First-principles data

MgZrCuAg (F-43m); HSE; elastic tensor component C44 58.46 GPa; Poisson's ratio from the Hill-averaged bulk and shear moduli 0.311; longitudinal acoustic velocity (polycrystalline average) 4.800 km s⁻¹; shear sound speed (polycrystalline) 2.515 km s⁻¹; Debye temperature (elastic) 321.1 K